DFT results

compound & symmetry & method & average volume per atom [Å^3/atom] \\
\hline
tetragonal Ga2ZnCoSr & P4/mmm & MACE-MPA-0 (machine-learned potential) & 20 \\